DFT results

| Compound | Symmetry | System | Method | Theoretical band gap [eV] | measured |
|---|---|---|---|---|---|
| titanium(IV) oxide | P3$_{2}$21 | under biaxial strain of -1.6% in the (0001) plane | PBE0 | 5.66 | unstrained TiO2 (phase not stated): band gap = 3.2 eV |